DFT results

Within PBEsol, the solute element Mo at the (111)-oriented free surface of elemental rhodium (Fm-3m) (Mo substituting for a mid-terrace surface Rh atom on unreconstructed vicinal (332), close-packed B-type steps (triangular microfacet), terrace width 12.3 Å, one Mo per 8.0 Å of step) is found to have a perpendicular distance d_⊥ above the bulk-terminated terrace of -0.10 Å and a shortest Mo-Rh interatomic distance of 2.56 Å.

the aqueous cleavage of the Si-Ge bond of Si(GeH3)2(OH)-GeH3 (a cluster model of SiGe) by HF with H3O⁺ (3 further explicit waters, etchant at 1 mol/L, its parts already together, associative path) was studied in r2SCAN-D4/SMD//B3LYP-D4 (remark: this method missed its lab check; the change with temperature is unreliable; ωB97M-V's barriers for Ge and SiGe are far above those from measured etch rates), where its log10 k (Eyring, per bond, k in s⁻¹, 80 °C, 1 M preassociated etchant) equals -5.0.

Within HSE06 on r2SCAN+rVV10 geometries, rock salt AlN with P on 8.33% of the anion sites (Al48P4N44 supercell, cell shape and volume relaxed to zero stress) (remark: this method missed its lab check) is found to have a theoretical VBM–CBM gap (counting any defect levels) of 2.77 eV.

Li+P co-substituted AlN in the zinc blende structure (cation site fractions: Li 8.33%, P 8.33%) (relaxed lattice parameters and positions (zero stress), one Al40Li4P4N48 SQS, no configurational averaging) was studied in HSE06 on r2SCAN+rVV10 geometries (remark: not checked against measurements), where its valence-band maximum relative to that of the wurtzite phase, aligned at the anions equals 0.60 eV and its conduction-band offset relative to the wurtzite phase, aligned at the anions equals 0.18 eV.

Within r2SCAN on HSE06 geometries, a Ga vacancy defect paired with Si substituting for Ga (VGa–SiGa) in cubic gallium monoarsenide (charge -1, spin 1/2, about C1 symmetry, nucleus: As with 3 Ga at 2.45 Å, with the most spin) (remark: rough, as it's sensitive to the k-mesh) is found to have a ⁷⁵As NQCC of 57.9 MHz.

The band of the symmetric Si-C stretch of CH3 bonded to Si (mixed with the symmetric Si-O stretch of O bonded to two Si; one mode per cell) at the reacting site before the step O-SiMe3* + WF6 → O-WF5* + SiMe3F (earlier: SiMe3(NMe2) binds at O-H and loses NMe2 as HNMe2) on (101) surface of α-cristobalite SiO2 with 4.9 Q³ silanols/nm² (cell covering 1.6 square nanometres) was studied in r2SCAN+rVV10, where its average length of the bonds undergoing the stretching vibration equals 1.860 Å and its Cartesian IFC between the bonded atoms in the bond direction equals 15.3 eV/Å².

A freestanding 0.85 nm thick membrane with (11-20) surface orientation, made of IrAl3 (P6_3/mmc) (4-layer slab) was studied in PBEsol on rescaled r2SCAN geometries (remark: this method missed its lab check on elements' work functions), where its WF equals 4.63 eV.

The reaction Ge-Se + NH3 → Ge-NH2 + H-Se of one molecule with one Ge-Se bond in GeSe glass (single bond of length 2.43 Å chosen for a low saddle-point energy, nearest neighbours 2 Se and 2 Ge for the attacked Ge and 2 Ge for the leaving Se, angle at the latter 94°) was studied in rev-vdW-DF2 on r2SCAN+rVV10 geometries (remark: the same calculation in r2SCAN+rVV10 missed its lab check on reaction energies; a learned potential made the glass; other bonds change too), where its E(product) − E(empty glass) − E(free molecule) equals 0.43 eV.

F on O's site next to N on O's site in ZrSiO4 (I41/amd) (charge -1, spin 1/2, about Cs symmetry, nucleus: O with 1 Si at 1.61 Å and 2 Zr at 2.19 to 2.21 Å, 2.21 Å from the atom with the most spin, mean of 2 alike) was studied in DD-PBE0 on HSE06 geometries (remark: this charge is never the stable one; the sign means little, as η is near 1), where its e²qQ/h for ¹⁷O equals -2.75 MHz.

Hf0.5Zr0.5O2:Ho (Pca2₁, 12.5% cation-site substitution, 3.12% of O sites vacant for charge balance) (fully relaxed, one Hf14Zr14Ho4O62 special quasirandom structure (SQS), single-domain, x_1 along the long axis and x_3 along P, with P referenced to fluorite) was studied in HSE06 (remark: not checked against measurements), where its elastic tensor component C11 equals 315 GPa, its elastic tensor component C22 equals 386 GPa, its elastic tensor component C33 equals 389 GPa, its elastic tensor component C23 equals 130 GPa, its elastic tensor component C13 equals 101 GPa and its elastic tensor component C12 equals 133 GPa.

Mg-substituted perovskite BaZrO3 (1 Mg on Ba sites per 8 formula units) (stress-free, space group Amm2, pseudocubic axes a ≤ b ≤ c, single domain at 0 K and fixed strain) was studied in LDA (remark: the same calculation in r2SCAN+rVV10 missed its lab check; the cell is polar, so this may be a frozen ferroelectric's response), where its lowest eigenvalue of ε(0) equals 30.3, its principal static dielectric constant ε_2 (ε_1 ≤ ε_2 ≤ ε_3) equals 34.4 and its largest principal static dielectric constant equals 36.2.

Within HSE06, Ge on Al's site next to a vacancy of N in wurtzite AlN (P63mc) (charge -3, spin 1/2, about Cs symmetry, nucleus: Al with 3 N at 1.91 to 1.92 Å and 1 Ge at 2.37 Å, 2.37 Å from the atom with the most spin) (remark: the isotropic part lacks core polarization) is found to have an aluminum-27 A-tensor principal value closest to zero of -19.8 MHz, an intermediate-magnitude principal value of the ²⁷Al hyperfine tensor of -23.4 MHz and a largest-magnitude principal value of the ²⁷Al hyperfine tensor of -24.2 MHz.